Simulation summary

r²SCAN+U predicts that a (010)-oriented surface of Na2VO(P2O7) (P21/c) (Na-terminated, with O and O beneath) has a moment within spheres of topmost atoms (V) of 0.73 μB.
r2SCAN gives a (111)-oriented Na2RuO3 surface (C2/c) (O-terminated, with O beneath) a moment within spheres of topmost atoms (Ru) of 0.89 μB.
r2SCAN gives a (001)-oriented BaScCo4P4 surface (P4/mmm) (terminated by half a plane of Ba, with P beneath) a moment within spheres of topmost atoms (Co) of 0.65 μB.
r2SCAN predicts that a (010)-oriented surface of Cu2VO3(PO4) (Cm) (Cu-terminated, with 2 O beneath) has a moment within spheres of topmost atoms (Cu) of 0.62 μB.